Calculated properties

Co-In-Ga-Al compound Co6InGa3Al2 [Cm] by SevenNet-l3i5 (machine-learned potential) => formation energy -0.32 eV atom⁻¹
Ga2SeS [R3m] by r²SCAN+D3(BJ) => formation energy -0.74 eV atom⁻¹
W-Co-Ti compound WCo4Ti5 [P4/mmm] by SevenNet-0 (machine-learned potential) => formation energy -0.41 eV atom⁻¹
CsNa2TaSe3O [Cm] by SevenNet-0+D3(BJ) (machine-learned potential) => formation energy -1.36 eV atom⁻¹
C10H8BrNO2S [P-1] by rVV10 => formation energy -0.13 eV atom⁻¹
hafnium ruthenium palladium phosphide Hf2RuPdP2 [I-42d] by DFT (PBEsol) => formation energy -0.82 eV atom⁻¹
zirconium tin platinum selenide ZrSnPt2Se8 [P1] by rev-vdW-DF2 => formation energy -0.59 eV atom⁻¹
Ta-W compound Ta4W5 [C2/m] by PET-OMat-S (machine-learned potential) => formation energy -0.10 eV atom⁻¹